First-principles data

compound & space group & case & theory & distance between the film's outermost nuclei other than H [Å] & shortest distance between two atoms other than H [Å] \\
\hline
Si$_{5}$C & I$\bar{4}$m2, #119 & (100) slab, 5.4 Å film, hydrogen-capped & r²SCAN & 3.846 & 1.901 \\
diamond-cubic Ge & Fd$\bar{3}$m, #227 & (111) slab, 9.9 Å film, hydrogen-capped & GGA-PBEsol & 7.279 & 2.449 \\
4H-SiC & P6$_{3}$mc, #186 & (10$\bar{1}$0) slab, 5.3 Å film, hydrogen-capped & GGA-PBEsol & 4.407 & 1.874 \\
ordered Sn$_{0.5}$Ge$_{0.5}$ & R$\bar{3}$m, #166 & (0001) slab, 7.1 Å film, hydrogen-capped & GGA-PBEsol & 4.124 & 2.447 \\
SiGe & Pmna & (100) surface, 6.0 Å film, hydrogen-capped & GGA-PBE & 3.966 & 2.360 \\
diamond cubic Si & Fd-3m & (111) surface, 9.4 Å film, hydrogen-capped & GGA-PBEsol & 6.997 & 2.344 \\
ordered Ge$_{0.75}$Si$_{0.25}$ & C2/m, #12 & (100) slab, 13.0 Å film, hydrogen-capped & r²SCAN & 10.44 & 2.348 \\
SnSi & Pmma & (100) surface, 4.3 Å film, hydrogen-capped & GGA-PBE & 2.354 & 2.359 \\
SnSi$_{2}$Ge$_{3}$ & Pmn2$_{1}$, #31 & (100) slab, 8.1 Å film, hydrogen-capped & r²SCAN & 6.419 & 2.385 \\
ordered Sn$_{0.25}$Ge$_{0.75}$ & P3m1, #156 & (11$\bar{2}$0) slab, 8.3 Å film, hydrogen-capped & GGA-PBEsol & 6.412 & 2.449 \\
ordered Sn$_{0.25}$Si$_{0.75}$ & P3m1, #156 & (11$\bar{2}$0) slab, 12.2 Å film, hydrogen-capped & GGA-PBE & 10.51 & 2.374 \\
hexagonal diamond Sn & - & (0001) slab, 15.4 Å film, hydrogen-capped & GGA-PBE & 12.40 & 2.858 \\
Si2GeSn & P3m1 & (11-20) surface, 8.1 Å film, hydrogen-capped & GGA-PBEsol & 6.305 & 2.358 \\
ordered Ge$_{0.4}$Si$_{0.6}$ & C2/m, #12 & (001) slab, 16.1 Å film, hydrogen-capped & r²SCAN & 15.60 & 2.347 \\
ordered Sn$_{0.5}$Ge$_{0.25}$Si$_{0.25}$ & R3m, #160 & (11$\bar{2}$0) slab, 8.5 Å film, hydrogen-capped & GGA-PBEsol & 6.787 & 2.424 \\
SnGeSi & C2/m, #12 & (100) slab, 12.4 Å film, hydrogen-capped & GGA-PBEsol & 10.16 & 2.390 \\
SnGe$_{4}$Si & P3m1, #156 & (11$\bar{2}$0) slab, 4.1 Å film, hydrogen-capped & GGA-PBE & 2.228 & 2.404 \\
lonsdaleite (C) & P63/mmc & (10-10) surface, 4.4 Å film, hydrogen-capped & GGA-PBE & 2.851 & 1.533 \\
SnSi$_{2}$ & P3m1, #156 & (11$\bar{2}$0) slab, 4.1 Å film, hydrogen-capped & GGA-PBEsol & 2.219 & 2.343 \\
ordered Ge$_{0.5}$Si$_{0.5}$C & I$\bar{4}$2d, #122 & (110) slab, 6.4 Å film, hydrogen-capped & GGA-PBE & 4.774 & 1.872 \\
GeSi$_{5}$ & P3m1, #156 & (11$\bar{2}$0) slab, 5.8 Å film, hydrogen-capped & GGA-PBEsol & 3.891 & 2.338 \\
SnGe$_{2}$ & C2/m, #12 & (100) slab, 6.3 Å film, hydrogen-capped & GGA-PBEsol & 4.077 & 2.444 \\